monoclinic hafnium oxide (No. 14), Ni substituting for Hf, charge -2, spin 1, about C1 symmetry, nucleus: Hf with 7 O at 1.97 to 2.28 Å, 3.78 Å from the atom with the most spin; DD-PBE0 on HSE06 geometries (remark: hardly checked against measurements for such a metal; the isotropic part lacks core polarization); ¹⁷⁷Hf isotropic hyperfine parameter a_iso: 6.55 MHz; ¹⁷⁷Hf dipolar HFC A_dip (A∥ = A_iso + 2A_dip): 0.36 MHz
amorphous-phase InGaZnO₄, O atom (bonded to 2 In, 1 Ga and 1 Zn; 3.01 Å from the defect) at an O vacancy holding one H (charge +1; as H on metal; the missing O was bonded to 2 In and 1 Zn; nearest metals In at 2.1 Å, In at 2.1 Å, Zn at 2.3 Å, Ga at 2.9 Å and Zn at 3.1 Å); r2SCAN meta-GGA (remark: not checked against measurements; a learned potential made the glass; the structure isn't a minimum in HSE06; without the cell's charged background, about 0.2 eV higher per unit of positive charge; with the core hole its sign may differ); initial-state contribution to the O 1s binding energy shift from the average over O atoms in the defect-free film: -0.07 eV; defect-induced initial-state shift in the O 1s binding energy of the same atom: 0.23 eV
O interstitial in amorphous In-Ga-Zn-O (In:Ga:Zn = 5:1:6), at a site where it rests at charge 0 as a peroxide ion, with O bonded to Zn at 2.05 Å, Zn at 2.16 Å, In at 2.22 Å, and O bonded to Zn at 1.94 Å, Zn at 2.24 Å, In at 2.32 Å, Zn at 2.46 Å, Fermi level at the conduction band minimum, against ½O2; DD-PBE0 (remark: a learned potential made the glass; not checked against measurements, and a related check on crystals missed; a single hole may be bound too weakly; one site in one model); defect formation energy E^f[X^q] for q = -1: 0.46 eV
the gas-phase reaction ZnMeI → ZnMe + I; a collision-limit estimate on CCSD(T)//PBE0-D3(BJ) (remark: not checked against measurements); upper bound on log10(k∞/s⁻¹) at 200 °C: -21.5; upper bound on log10(k∞/s⁻¹) at 300 °C: -14.9; upper bound on log10(k∞/s⁻¹) at 400 °C: -10.2
CH₃C(C)CHC(C)CH₂ on Ru(10-15); RPBE//rev-vdW-DF2 (remark: the same calculation in rev-vdW-DF2 missed its lab check); energy of formation from CH₄(g) and H₂(g): 7.06 eV
gas-phase reaction GaEt3 → GaHEt2 + C2H4; transition-state theory on CCSD(T)//PBE0-D3(BJ) (remark: not checked against measurements); common logarithm of the unimolecular rate coefficient in the high-pressure limit (s⁻¹), 200 °C: -3.3; common logarithm of the unimolecular rate coefficient in the high-pressure limit (s⁻¹), 300 °C: -0.4; common logarithm of the unimolecular rate coefficient in the high-pressure limit (s⁻¹), 400 °C: 1.6
diamond (carbon), substitutional H dopant, charge state +1, off-center H, free-carrier scattering neglected; r2SCAN + T-matrix and Boltzmann transport (remark: this method missed its lab check on dopants that give free carriers); number density of defects degrading the 300 K lattice thermal conductivity by 10%: 1.9e+18 cm⁻³; number density of defects degrading the 300 K lattice thermal conductivity by 50%: 2.5e+19 cm⁻³
Mo(PF₃)₆(g) + 18 HCHO(g) → Mo(s) + 18 CO(g) + 6 PH₃(g) + 18 HF(g); RPBE//rev-vdW-DF2 (remark: this method missed its lab check, putting depositions too far uphill); electronic energy change of the reaction, ΔE: 14.22 eV; reaction free energy at 200 °C with each gas at 1 bar: -3.94 eV; reaction free energy at 300 °C with each gas at 1 bar: -7.32 eV; reaction free energy at 400 °C with each gas at 1 bar: -10.69 eV